orthorhombic AcTeCl in Pnma by r2SCAN+rVV10 → effective mass of holes in the c direction 0.57 m_e, m*h,b 1.3 m_e, mh* along a 3.5 m_e
tetragonal AlInZnTe4 in I-4 by GW (G0W0 from r2SCAN) → calculated minimum direct energy gap 2.24 eV, Z_VBM 0.78, Z factor at the conduction band edge 0.79, calculated electronic band gap Eg with SOC included 1.95 eV, calculated smallest same-k valence-to-conduction gap with SOC 1.98 eV
rhombohedral TlBr3 in R-3 by r2SCAN+rVV10 → conduction-band density-of-states effective mass 0.39 m_e, conduction band effective density of states Nc at 300 K 6.1e+18 cm^-3, energy offset of the second conduction band from the first 0.51 eV, hole mass 2.2 m_e, hole DOS effective mass 11 m_e, effective density of states for holes at T = 300 K 8.8e+20 cm^-3
tetragonal PaRaO2N in P4/mmm by DFT-r2SCAN → number of 2p electrons per nitrogen atom in filled states 4.0, occupied N 2p band centre relative to the VBM -1.83 eV
tetragonal MoZr5 in P4/mmm by DFT-r2SCAN → interband part of Im ε(ω) at a photon energy of 3 eV 18, interband part of Im ε(ω) at a photon energy of 5 eV 9.9
CaCo4Ga8 in I4/mmm by DFT-r2SCAN → density of electronic states at εF 0.37 per eV per atom
orthorhombic CuZr3 in Cmcm by DFT-r2SCAN → reflectance at 450 nm 59 %, reflectance at 550 nm 59 %, reflectance at 633 nm 61 %, reflectance at 650 nm 61 %
Y2Ni4AgGe3 in P-4m2 by DFT-r2SCAN → number of 4d electrons per yttrium atom in filled states 2.1, centroid of the occupied Y 4d PDOS (EF = 0) -2.67 eV, number of 3d electrons per nickel atom in filled states 8.9, centroid of the occupied Ni 3d PDOS (EF = 0) -1.93 eV, number of 4d electrons per silver atom in filled states 9.7, centroid of the occupied Ag 4d PDOS (EF = 0) -5.52 eV
monoclinic CrYCl6 in C2 by r2SCAN+U+rVV10 → formation energy per atom -1.99 eV/atom
tetragonal TaCuLi2Se4 in P-42m by r2SCAN+rVV10 → average QTAIM charge of Li 0.88 e, average QTAIM charge of Cu 0.35 e, average QTAIM charge of Ta 1.72 e, average QTAIM charge of Se -0.96 e
orthorhombic Ru5Si3 in Pbam by DFT-r2SCAN → modulus of elasticity in shear 122 GPa, Young's modulus E 318 GPa, ν 0.30, theoretical density 9.52 g cm⁻³, B 263 GPa, AU 0.29
cubic GaNiAs in F-43m by DFT-r2SCAN → bulk modulus 122 GPa